Calculated properties

PBEsol gives the (001) surface of CuMoO4-III in P-1 (11.6 Å film) (remark: not the ground state; doubtful: two programs disagree under PBEsol) a magnetic moment of 0.14 μ_B/atom.